{"compound": "Ni2Si", "space_group": "Pnma", "system": "B trapped at a vacancy of Ni, the lowest of the inequivalent Ni sites, B next to 8 Ni, one Si atom moved from its own site to a site of Ni", "method": "RPBE on rescaled r2SCAN geometries", "remark": "not checked against measurements; includes the vacancy's move to another kind of site", "binding energy of interstitial B to the vacancy (positive if they attract, without zero-point energy) [eV]": 0.56, "binding energy of interstitial B to the vacancy (positive if they attract, with zero-point energy from r2SCAN) [eV]": 0.60}
{"compound": "hexagonal V2AlC", "space_group": "P6_3/mmc, hexagonal", "system": "B at a vacancy trap on the C sublattice, B next to 6 V", "method": "r2SCAN+rVV10 on rescaled r2SCAN geometries", "remark": "not checked against measurements", "binding energy of interstitial B to the vacancy (positive if they attract, without zero-point energy) [eV]": 3.72, "binding energy of interstitial B to the vacancy (positive if they attract, with zero-point energy from r2SCAN) [eV]": 3.68}